{"formula": "rhombohedral SrCaNCl", "sg": "R3m", "xc": "PBE+D3", "average high-frequency dielectric constant": 4.670}
{"formula": "YScAlN3", "sg": "Cm", "xc": "PET-OMAD-S (machine-learned potential)", "enthalpy of formation [eV atom⁻¹]": -1.62}
{"formula": "Ni4SiGe3", "sg": "Pm", "case": "-2% uniaxial strain along [010]", "xc": "PBEsol", "calculated band-gap energy [eV]": 0.00}
{"formula": "rhombohedral Fe4GeSi3", "sg": "R3", "xc": "LDA", "unit cell dimension a [Å]": 6.239, "c [Å]": 7.706, "mass per unit volume [g/cm³]": 7.292, "mean nearest-neighbor separation [Å]": 2.270}
{"formula": "cubic ZrAs", "sg": "Fm-3m", "xc": "PBEsol", "mean density of states in a window of roughly ±0.2 eV centred on EF [states/eV per atom]": 0.495, "average electron speed at the Fermi level [10⁵ m/s]": 7.372, "G_Hill [GPa]": 67.11, "Young's modulus E in the Hill approximation [GPa]": 171.7, "relative energy E_rel (reference: P63/mmc structure) [meV atom⁻¹]": 68.90, "νH": 0.279}
{"formula": "trigonal In2AlP3", "sg": "P3m1", "case": "under biaxial strain of +2% in the (11-20) plane, other dimensions fixed", "xc": "HSE06@PBE", "calculated band-gap energy [eV]": 1.42}
{"formula": "NaScSn2O6", "sg": "I-42m", "xc": "r2SCAN", "calculated minimum vertical band gap [eV]": 2.209}
{"formula": "trigonal Zn2SSe", "sg": "P3m1", "xc": "Stillinger-Weber (force field)", "mean atomic volume [Å^3/atom]": 21.3}